{"compound": "Na3Sc2IrO6", "space_group": "C2/m", "method": "DFT-r2SCAN", "density [g/cm³]": 5.49, "energy above competing phases [meV/atom]": 23, "cohesive energy [eV/atom]": 5.41}
{"compound": "Sc7Rh2Se2", "space_group": "Imm2", "method": "r2SCAN+rVV10", "density [g/cm³]": 5.11, "energy above competing phases [meV/atom]": -12, "cohesive energy [eV/atom]": 5.32, "states at Fermi level [per eV per atom]": 0.65}
{"compound": "Sr3Nb5O15", "space_group": "P4/mbm", "method": "DFT-r2SCAN", "density [g/cm³]": 5.24, "energy above competing phases [meV/atom]": 31, "cohesive energy [eV/atom]": 6.58, "states at Fermi level [per eV per atom]": 0.11}
{"compound": "AgAlSnSe4", "space_group": "I-4", "method": "r2SCAN+rVV10", "density [g/cm³]": 5.06, "energy above competing phases [meV/atom]": 14, "cohesive energy [eV/atom]": 3.61}